Calculated properties

r2SCAN+rVV10 gives tetragonal (P42/nmc) Hf0.75Zr0.25O2 with Ge on 6.25% of the cation sites (stress-free, one quasi-random Hf23Zr7Ge2O64 cell) (remark: the tetragonal cell is distorted, and is tetragonal only on average; the cell is held, and may deform if free) an effective polar optical phonon frequency of 198 cm⁻¹.